Calculated properties

Task: estimate the a mean-field microkinetic model on r2SCAN+rVV10//rev-vdW-DF2 (worse than guessing on published processes) result for thermal ALD of Rh on the Rh(111) surface from alternating pulses of [RhCl(CO)₂]2 and O₃ (doses: 10 Pa for 2 s then 100 Pa for 10 s, with 5 s purges) (remark: this model missed its lab check; the model has no sink for the precursor's carbon, so any that stays limits growth; the slab's lower magnetic state isn't used; self-limited growth; growth may be false, as it's under a layer whose volatility is assumed).
Answer: net growth per cycle (GPC) of Rh at 300 °C 3.5 atoms/nm²

Q: What does a mean-field microkinetic model on rev-vdW-DF2 (worse than guessing on published processes) give for thermal ALD of RhSi on Si-terminated MnP-type RhSi(011) (axes b < a < c) from Rh(C2H4)2Cp, then SiCl4, then H2 (doses: 10 Pa for 2 s then 100 Pa for 10 s then 100 Pa for 10 s, with 5 s purges) (remark: this model missed its lab check; the model has no sink for the precursor's carbon, so any that stays limits growth; self-limited growth, off the film's composition)?
A: The net growth per cycle (GPC) of Rh at 300 °C is 0.32 atoms/nm², the net growth per cycle (GPC) of Si at 300 °C is 0.13 atoms/nm², the net growth per cycle (GPC) of Rh at 400 °C is 2.6 atoms/nm² and the net growth per cycle (GPC) of Si at 400 °C is 0.54 atoms/nm².